DFT results

Q: What does SCAN give for a sheet of Ge2SSe (space group Pmc21) (3 layers)?
A: The hole effective mass (harmonic mean over directions) is 0.435 mₑ.

Q: What does r2SCAN give for Ga6P5Sb (space group Cm)?
A: The hole effective mass (harmonic mean over directions) is 0.208 mₑ.

Task: estimate the mBEEF result for a freestanding sheet of Hf3S5Se3Ti (space group Cm) (1-layer).
Answer: hole effective mass (harmonic mean over directions) 0.306 mₑ

Task: estimate the PBEsol result for MgLa2SiO6 (space group I4/m).
Answer: hole effective mass (harmonic mean over directions) 1.440 mₑ

Task: estimate the PBEsol result for a freestanding sheet of BiSbTe3.
Answer: hole effective mass (harmonic mean over directions) 0.343 mₑ

Q: What does TM give for nickel(III) phosphate (NiPO4) (space group I4_1md)?
A: The hole effective mass (harmonic mean over directions) is 2.308 mₑ and the maximum local spin moment is 0.918 μ_B.

Task: estimate the PBEsol result for AlGaIn10P12 (space group Cm).
Answer: hole effective mass (harmonic mean over directions) 0.157 mₑ and ΔH_mix relative to In5AlP6 (Pm) and In5GaP6 (Pm) 0.147 meV/atom

Task: estimate the PBEsol result for Li3SbO4 (space group P2/c) (remark: doubtful).
Answer: hole effective mass (harmonic mean over directions) 1.785 mₑ

Task: estimate the optB86b-vdW result for BPSe4 (space group I-4).
Answer: hole effective mass (harmonic mean over directions) 0.413 mₑ

Task: estimate the PBEsol result for a freestanding sheet of Cl4GaOTa (space group C2) (3-layer slab).
Answer: hole effective mass (harmonic mean over directions) 0.617 mₑ

Task: estimate the r2SCAN+D3(BJ) result for GaIn7S3Se5 (space group Pm).
Answer: hole effective mass (harmonic mean over directions) 0.284 mₑ

Task: estimate the r2SCAN result for Mg6S5Se (space group C2/m).
Answer: hole effective mass (harmonic mean over directions) 0.511 mₑ

Q: What does BLYP+D3(BJ) give for Bi4S3O3 (space group Cc)?
A: The hole effective mass (harmonic mean over directions) is 0.982 mₑ.

Q: What does HSEsol give for Ga4GeSiTe2 (space group I-4)?
A: The hole effective mass (harmonic mean over directions) is 0.146 mₑ.

Q: What does PBEsol give for RbSSnTe2 (space group P-1)?
A: The hole effective mass (harmonic mean over directions) is 0.386 mₑ, the shear modulus (VRH average) is 6.45 GPa, the Hill Young's modulus EH is 16.96 GPa, the Poisson's ratio (Voigt–Reuss–Hill average) is 0.315 and the vL (polycrystal) is 2.251 km/s.

Q: What does BEEF-vdW give for HLuOSe (space group P2_1/m) (remark: doubtful)?
A: The hole effective mass (harmonic mean over directions) is 0.774 mₑ.

Q: What does HSE06+D3 give for ordered SiS0.5Se1.5 (space group C2/m)?
A: The hole effective mass (harmonic mean over directions) is 1.855 mₑ.

Q: What does LDA give for ordered Ba0.2Sr0.8O (space group C2/m)?
A: The hole effective mass (harmonic mean over directions) is 1.515 mₑ.

Q: What does r2SCAN+D3(BJ) give for AlGa3TeSeS2 (space group Cm) (remark: doubtful)?
A: The hole effective mass (harmonic mean over directions) is 0.356 mₑ.

Task: estimate the rev-vdW-DF2 result for Ga4Al4TeSe3S4 (space group P3m1).
Answer: hole effective mass (harmonic mean over directions) 0.423 mₑ and ΔH_mix relative to GaAlTeS (P3m1) and GaAlSeS (P3m1) 1.347 meV/atom

Task: estimate the vdW-DF3-opt2 result for Cl3LiZn (space group Cmc2_1).
Answer: hole effective mass (harmonic mean over directions) 1.294 mₑ

Q: What does HSE06 give for Ba2MgO6Se (space group Fm-3m) (remark: doubtful)?
A: The hole effective mass (harmonic mean over directions) is 1.436 mₑ.

Task: estimate the MS0 result for AgAl2CuSe4 (space group I-42m).
Answer: hole effective mass (harmonic mean over directions) 0.428 mₑ

Task: estimate the r2SCAN result for BiCuO3 (space group P2_1/c).
Answer: hole effective mass (harmonic mean over directions) 1.488 mₑ

Task: estimate the PBEsol result for carborundum (SiC) (space group P4_2/mnm).
Answer: hole effective mass (harmonic mean over directions) 0.566 mₑ, shear modulus (VRH average) 143.6 GPa, Hill Young's modulus EH 349.7 GPa, C11 359.6 GPa, C12 133.0 GPa and C13 91.41 GPa
Measurements on SiC (4H, P63mc) find a hole mass of 1 m_e (300 K). Measurements on SiC (α, P63mc) find a shear modulus of 191 GPa (polycrystal, dynamic resonance) and a Young's modulus of 410 GPa (ceramic).

Q: What does N12 give for MgN4WZn2 (space group I-42m) (remark: doubtful)?
A: The hole effective mass (harmonic mean over directions) is 0.935 mₑ.

Task: estimate the r2SCAN result for Ag3CuS2Se4Si2 (space group P1).
Answer: hole effective mass (harmonic mean over directions) 1.112 mₑ and ΔH_mix relative to Cu2SiSSe2 (Cmc21) and Ag2SiSSe2 (Cmc21) 7.418 meV/atom

Q: What does r2SCAN+D3(BJ) give for a sheet of Bi2Sb4S4Te5 (space group Cm) (1 layer)?
A: The hole effective mass (harmonic mean over directions) is 0.302 mₑ.

Task: estimate the PBEsol result for Ag2B2SSe3 (space group C2) (remark: doubtful).
Answer: hole effective mass (harmonic mean over directions) 0.320 mₑ

Task: estimate the rVV10 result for ordered Si0.5Ge0.5S2 (space group P2_1) (remark: doubtful).
Answer: hole effective mass (harmonic mean over directions) 1.530 mₑ

Task: estimate the HSEsol result for AlAs2Ga3P2 (space group P-1).
Answer: hole effective mass (harmonic mean over directions) 0.235 mₑ

Task: estimate the PBEsol result for ordered Ge0.5Sn0.5O2 (space group P2_1/c).
Answer: hole effective mass (harmonic mean over directions) 1.438 mₑ